Task: estimate the r2SCAN result for DyNiGa2 (Cmcm, orthorhombic).
Answer: energy of formation -0.70 eV/atom